First-principles data

| formula | space group | functional | result |
|---|---|---|---|
| Y4RhAl | F-43m, no. 216 | PET-OMAD-S (machine-learned potential) | isotropic shear modulus μ (Hill approximation) 27.90 GPa; modulus of elasticity (Hill average) 72.83 GPa; C11 105.5 GPa; C12 40.73 GPa; C44 25.25 GPa; VRH Poisson's ratio 0.305 |
| Hf6C3O2 | C2/m, no. 12 | MACE-MPA-0 (machine-learned potential) | isotropic shear modulus μ (Hill approximation) 108.4 GPa; modulus of elasticity (Hill average) 276.6 GPa; maximum zone-centre phonon frequency ω_max of the modelled cell 505.2 cm-1; VRH Poisson's ratio 0.276; speed of sound (longitudinal, polycrystalline) 5.184 km/s; transverse sound velocity v_t of the polycrystalline aggregate 2.884 km/s |
| VCu2 | P6/mmm, no. 191 | MACE-MPA-0 (machine-learned potential) | isotropic shear modulus μ (Hill approximation) 71.88 GPa; modulus of elasticity (Hill average) 185.6 GPa; C11 294.8 GPa; C12 102.8 GPa; C13 76.70 GPa; C33 242.4 GPa |
| Ti2TaCu6 | P6/mmm, no. 191 | EAM (force field) | isotropic shear modulus μ (Hill approximation) 46.72 GPa; modulus of elasticity (Hill average) 124.1 GPa; C11 203.1 GPa; C12 88.10 GPa; C13 65.17 GPa; C33 237.4 GPa |
| HgMgZn2Te4 | Pm | PET-OMat-S (machine-learned potential) | isotropic shear modulus μ (Hill approximation) 16.82 GPa; modulus of elasticity (Hill average) 43.87 GPa; maximum zone-centre phonon frequency ω_max of the modelled cell 247.4 cm-1; ΔH_mix relative to HgZn3Te4 (Pmm2) and HgMg3Te4 (Pmm2) 4.586 meV per atom; VRH Poisson's ratio 0.304; speed of sound (longitudinal, polycrystalline) 3.285 km/s |
| Zn2TiSnO6 | R3, no. 146 | PBEsol | isotropic shear modulus μ (Hill approximation) 81.34 GPa; modulus of elasticity (Hill average) 214.2 GPa; ΔH_mix relative to ZnTiO3 (R3c) and ZnSnO3 (R3c) 12.77 meV per atom; VRH Poisson's ratio 0.317; speed of sound (longitudinal, polycrystalline) 7.053 km/s; transverse sound velocity v_t of the polycrystalline aggregate 3.651 km/s |
| Li2BaCaP2 | P-3m1 | PET-MAD-S 1.6+D3(BJ) (machine-learned potential) | isotropic shear modulus μ (Hill approximation) 33.81 GPa; modulus of elasticity (Hill average) 82.16 GPa; C11 102.4 GPa; C12 16.68 GPa; C13 33.93 GPa; C33 62.98 GPa |
| Ba2NiPd3P8 | P-4m2, no. 115 | PET-OMat-S (machine-learned potential) | isotropic shear modulus μ (Hill approximation) 34.48 GPa; modulus of elasticity (Hill average) 91.92 GPa; maximum zone-centre phonon frequency ω_max of the modelled cell 451.0 cm-1; ΔH_mix relative to BaPd2P4 (I4/mmm) and BaNi2P4 (I4/mmm) 4.557 meV per atom; VRH Poisson's ratio 0.333; speed of sound (longitudinal, polycrystalline) 5.028 km/s |
| Cs2AuP | Cmcm | PBEsol | isotropic shear modulus μ (Hill approximation) 6.56 GPa; modulus of elasticity (Hill average) 17.69 GPa; VRH Poisson's ratio 0.349; speed of sound (longitudinal, polycrystalline) 2.139 km/s; transverse sound velocity v_t of the polycrystalline aggregate 1.029 km/s; Debye temperature from elastic constants 107.2 K |
| Ba2Sr2Pd2Au | R3m, no. 160 | PET-OMAD-S (machine-learned potential) | isotropic shear modulus μ (Hill approximation) 13.45 GPa; modulus of elasticity (Hill average) 35.34 GPa; maximum zone-centre phonon frequency ω_max of the modelled cell 109.8 cm-1; ΔH_mix relative to Sr4Pd2Au (R-3m) and Ba4Pd2Au (R-3m) 13.70 meV per atom; VRH Poisson's ratio 0.314; speed of sound (longitudinal, polycrystalline) 2.743 km/s |
| Fe4Co5 | I4/mmm | PET-OMat-S (machine-learned potential) | isotropic shear modulus μ (Hill approximation) 81.75 GPa; modulus of elasticity (Hill average) 212.0 GPa; C11 231.8 GPa; C12 144.2 GPa; C13 143.6 GPa; C33 235.6 GPa |
| Pd2Au8InSn | P-1, no. 2 | PET-OMat-S (machine-learned potential) | isotropic shear modulus μ (Hill approximation) 18.07 GPa; modulus of elasticity (Hill average) 51.64 GPa; maximum zone-centre phonon frequency ω_max of the modelled cell 136.0 cm-1; ΔH_mix relative to PdAu4In (C2/m) and PdAu4Sn (C2/m) 0.181 meV per atom; VRH Poisson's ratio 0.429; speed of sound (longitudinal, polycrystalline) 3.077 km/s |
| Ca2HfThBr12 | Pmm2 | SevenNet-0+D3(BJ) (machine-learned potential) | isotropic shear modulus μ (Hill approximation) 10.18 GPa; modulus of elasticity (Hill average) 26.72 GPa; maximum zone-centre phonon frequency ω_max of the modelled cell 208.3 cm-1; ΔH_mix relative to CaThBr6 (Pmma) and CaHfBr6 (Pmma) 13.53 meV per atom; VRH Poisson's ratio 0.312 |
| CsAuS2 | P4/mbm, no. 127 | HSE06 | isotropic shear modulus μ (Hill approximation) 12.06 GPa; modulus of elasticity (Hill average) 30.92 GPa; C11 30.52 GPa; C12 13.08 GPa; C13 9.45 GPa; C33 115.3 GPa |
| Sc2N | R-3m, no. 166 | SevenNet-0 (machine-learned potential) | isotropic shear modulus μ (Hill approximation) 48.67 GPa; modulus of elasticity (Hill average) 132.0 GPa; C11 342.8 GPa; C12 192.8 GPa; C13 87.22 GPa; C33 147.9 GPa |
| RbCdInI5Br | P1, no. 1 | r2SCAN | isotropic shear modulus μ (Hill approximation) 4.61 GPa; modulus of elasticity (Hill average) 12.23 GPa; ΔH_mix relative to RbCdInBr6 (P312) and RbCdInI6 (P312) -0.914 meV per atom; VRH Poisson's ratio 0.325; speed of sound (longitudinal, polycrystalline) 2.034 km/s; transverse sound velocity v_t of the polycrystalline aggregate 1.036 km/s |
| RhNi2Pt2 | C2/m, no. 12 | MACE-MPA-0 (machine-learned potential) | isotropic shear modulus μ (Hill approximation) 81.73 GPa; modulus of elasticity (Hill average) 219.1 GPa; maximum zone-centre phonon frequency ω_max of the modelled cell 199.6 cm-1; ΔH_mix relative to RhNi4 (I4/m) and RhPt4 (I4/m) -39.55 meV per atom; VRH Poisson's ratio 0.340; speed of sound (longitudinal, polycrystalline) 4.774 km/s |
| MgHg3O2S2 | C2 | r2SCAN | isotropic shear modulus μ (Hill approximation) 12.72 GPa; modulus of elasticity (Hill average) 36.08 GPa; ΔH_mix relative to Hg2OS (I-42d) and Mg2OS (I-42d) -8.003 meV per atom; VRH Poisson's ratio 0.418; speed of sound (longitudinal, polycrystalline) 3.480 km/s; transverse sound velocity v_t of the polycrystalline aggregate 1.307 km/s |
| ordered Hf0.6Ti0.4S2 | C2/m, no. 12 | PET-MAD-S 1.6+D3(BJ) (machine-learned potential) | isotropic shear modulus μ (Hill approximation) 24.43 GPa; modulus of elasticity (Hill average) 60.54 GPa; VRH Poisson's ratio 0.239 |
| Mg2HfGa5 | I4/mmm, no. 139 | PET-OMAD-S (machine-learned potential) | isotropic shear modulus μ (Hill approximation) 32.94 GPa; modulus of elasticity (Hill average) 85.11 GPa; C11 116.8 GPa; C12 46.63 GPa; C13 36.76 GPa; C33 140.1 GPa |
| Ti6Zn7 | R-3m, no. 166 | MACE-MPA-0 (machine-learned potential) | isotropic shear modulus μ (Hill approximation) 46.98 GPa; modulus of elasticity (Hill average) 122.5 GPa; C11 178.4 GPa; C12 78.95 GPa; C13 72.83 GPa; C33 141.3 GPa |
| Ba2PdGe | R3m, no. 160 | PET-MAD-S 1.6 (machine-learned potential) | isotropic shear modulus μ (Hill approximation) 5.71 GPa; modulus of elasticity (Hill average) 15.25 GPa; C11 40.47 GPa; C12 19.60 GPa; C13 2.68 GPa; C33 22.20 GPa |
| Sr4Ag | Fdd2 | PET-OMat-S (machine-learned potential) | isotropic shear modulus μ (Hill approximation) 6.22 GPa; modulus of elasticity (Hill average) 16.26 GPa; VRH Poisson's ratio 0.307; speed of sound (longitudinal, polycrystalline) 2.687 km/s; transverse sound velocity v_t of the polycrystalline aggregate 1.417 km/s; Debye temperature from elastic constants 128.8 K |
| HgAsP | R3m | MACE-MPA-0 (machine-learned potential) | isotropic shear modulus μ (Hill approximation) 10.12 GPa; modulus of elasticity (Hill average) 26.21 GPa; C11 77.69 GPa; C12 30.86 GPa; C13 10.39 GPa; C33 12.59 GPa |
| Hf2TiN2 | C2/m, no. 12 | PET-MAD-S 1.6 (machine-learned potential) | isotropic shear modulus μ (Hill approximation) 121.9 GPa; modulus of elasticity (Hill average) 302.2 GPa; maximum zone-centre phonon frequency ω_max of the modelled cell 604.4 cm-1; VRH Poisson's ratio 0.239; speed of sound (longitudinal, polycrystalline) 5.678 km/s; transverse sound velocity v_t of the polycrystalline aggregate 3.324 km/s |
| BaNi3Zn2 | P6/mmm, no. 191 | PET-OMat-S (machine-learned potential) | isotropic shear modulus μ (Hill approximation) 40.04 GPa; modulus of elasticity (Hill average) 103.9 GPa; C11 129.1 GPa; C12 54.31 GPa; C13 61.87 GPa; C33 158.6 GPa |
| Mo2PtPd6 | C2/m, no. 12 | EAM (force field) | isotropic shear modulus μ (Hill approximation) 35.66 GPa; modulus of elasticity (Hill average) 99.54 GPa; VRH Poisson's ratio 0.396; speed of sound (longitudinal, polycrystalline) 4.091 km/s; transverse sound velocity v_t of the polycrystalline aggregate 1.700 km/s; Debye temperature from elastic constants 230.5 K |
| CrAsTe | Pca21, no. 29 | PET-OMat-S (machine-learned potential) | isotropic shear modulus μ (Hill approximation) 43.10 GPa; modulus of elasticity (Hill average) 107.6 GPa; VRH Poisson's ratio 0.248; speed of sound (longitudinal, polycrystalline) 4.472 km/s; transverse sound velocity v_t of the polycrystalline aggregate 2.590 km/s; Debye temperature from elastic constants 305.8 K |
| Sc2VAsO8 | I-4m2, no. 119 | r2SCAN | isotropic shear modulus μ (Hill approximation) 66.03 GPa; modulus of elasticity (Hill average) 174.6 GPa; ΔH_mix relative to ScVO4 (I41/amd) and ScAsO4 (I41/amd) 1.022 meV per atom; VRH Poisson's ratio 0.322; speed of sound (longitudinal, polycrystalline) 7.871 km/s; transverse sound velocity v_t of the polycrystalline aggregate 4.035 km/s |
| ordered ZnTa1.5Nb0.5N4 | R-3m, no. 166 | PBEsol | isotropic shear modulus μ (Hill approximation) 119.0 GPa; modulus of elasticity (Hill average) 302.3 GPa; maximum zone-centre phonon frequency ω_max of the modelled cell 738.0 cm-1; VRH Poisson's ratio 0.271; speed of sound (longitudinal, polycrystalline) 6.530 km/s; transverse sound velocity v_t of the polycrystalline aggregate 3.662 km/s |
| Zr2BiO2 | I4/mmm, no. 139 | SevenNet-l3i5 (machine-learned potential) | isotropic shear modulus μ (Hill approximation) 37.78 GPa; modulus of elasticity (Hill average) 96.92 GPa; C11 152.7 GPa; C12 85.89 GPa; C13 36.43 GPa; C33 91.13 GPa |
| SnAu2F8 | P-1, no. 2 | SevenNet-l3i5+D3(BJ) (machine-learned potential) | isotropic shear modulus μ (Hill approximation) 7.16 GPa; modulus of elasticity (Hill average) 19.33 GPa; VRH Poisson's ratio 0.350 |